First-principles data

* interstitial Sb in amorphous Si2N2O, charge state 0, ground-state site in each structural model, averaged over models: DFT-r2SCAN (remark: not checked against measurements; a learned potential made the glass; the guest binds to a flaw of the glass in some cells; the glass settled further in some cells) solution energy (against bulk Sb) 2.59 eV, solution energy (against a free Sb atom) 0.05 eV
* gas-phase dissociative ionization e⁻ + Si(OMe)3(OEt) → Si(OMe)3⁺ + OEt + 2 e⁻: ωB97M-V//ωB97X-D3(BJ) (remark: not checked against measurements; a structure keeps a stray imaginary mode) thermochemical threshold energy at 0 K 11.29 eV